crystal & symmetry & case & theory & result \\
\hline
GeSi$_{3}$C$_{3}$Sn & Cm, monoclinic & +3% strain along the [100] axis, no transverse cell relaxation & GGA-PBEsol & mean nearest-neighbour distance 2.012 Å; smallest first-neighbour distance of silicon 1.923 Å; maximum first-shell Si–neighbour separation r$_{max}$ 2.035 Å \\
Tl$_{2}$SbBi & P4/mmm, tetragonal & constrained to the In$_{2}$SbBi lattice & PBE+D3(BJ) & mean nearest-neighbour distance 3.425 Å; average of the 12 shortest interatomic distances from the Tl site 3.431 Å \\
ordered In$_{0.75}$Ga$_{0.25}$Se$_{0.75}$S$_{0.25}$ & - & freestanding sheet, ε$_{biax}$ = -1.5% in plane & r²SCAN & mean nearest-neighbour distance 2.527 Å; thickness t measured between outermost atomic centres 5.418 Å; smallest first-neighbour distance of indium 2.555 Å; maximum first-shell In–neighbour separation r$_{max}$ 2.771 Å \\
SnSi$_{2}$Ge$_{3}$ & P3m1, trigonal & under biaxial strain of -2.4% in the (11$\bar{2}$0) plane, other dimensions fixed & GGA-PBE & mean nearest-neighbour distance 2.428 Å; smallest first-neighbour distance of tin 2.554 Å; maximum first-shell Sn–neighbour separation r$_{max}$ 2.622 Å \\
W2Mo2SeTe7 & Pm & +2.25% shear strain between [010] and [001] & r²SCAN+rVV10 & mean nearest-neighbour distance 2.713 Å; smallest first-neighbour distance of selenium 2.632 Å; maximum first-shell Se–neighbour separation r$_{max}$ 2.721 Å \\
ordered Mg$_{0.6}$Cd$_{0.4}$O & R$\bar{3}$m, rhombohedral & constrained to the Mg$_{3}$Zn$_{2}$O$_{5}$ lattice & GGA-PBEsol & mean nearest-neighbour distance 2.076 Å; average of the 6 shortest interatomic distances from the Cd site 2.246 Å \\
Ag4CuNiSn2 & Pm & +2.4% biaxial strain in the (100) plane, other dimensions held & GGA-PBE & mean nearest-neighbour distance 2.771 Å; smallest first-neighbour distance of nickel 2.678 Å; maximum first-shell Ni–neighbour separation r$_{max}$ 3.321 Å \\
SiGeP$_{2}$O & P2$_{1}$, monoclinic & under biaxial strain of +1.5% in the (010) plane, other dimensions fixed & r²SCAN & mean nearest-neighbour distance 1.922 Å; smallest first-neighbour distance of germanium 1.831 Å; maximum first-shell Ge–neighbour separation r$_{max}$ 1.831 Å \\